According to PET-MAD, on structures that it relaxed and DFT didn't, the (001) tetragonal Mn3Sc4Cr2O12 surface in I41/amd (remark: on (001), next to Mn) has a H2 dissociation barrier starting from the gas-phase molecule, with energies and relaxed structures from a machine-learned interatomic potential of 1.06 eV, a dissociation barrier of adsorbed H2 (MLIP, on MLIP-relaxed structures) of 1.66 eV, an energy of the H2 dissociation transition state, optimised and evaluated with a machine-learned interatomic potential of 1.06 eV and an E_ads(dissociated H2, adjacent fragments, MLIP//MLIP) of 0.05 eV.